[AM05] MoWO6 in Cmm2 (remark: doubtful: the cell and its end members may not have kept one structure): energy of mixing from WO3 and MoO3 in the P-421m structure = 4.242 meV/atom
[PBEsol] Mo3WO12 in Cm (remark: doubtful: the cell and its end members may not have kept one structure): energy of mixing from WO3 and MoO3 in the P-421m structure = 1.542 meV/atom